| Crystal | Space group | Functional | Electrons per atom (filled shells, Y 4d) | Band centre from the Fermi level (filled shells, Y 4d) [eV] | Electrons per atom (filled shells, Zr 4d) | Band centre from the Fermi level (filled shells, Zr 4d) [eV] | Electrons per atom (filled shells, Ni 3d) | Band centre from the Fermi level (filled shells, Ni 3d) [eV] |
|---|---|---|---|---|---|---|---|---|
| YZrNi₂ | No. 38 | r²SCAN | 2.3 | -2.20 | 3.1 | -2.10 | 8.8 | -2.10 |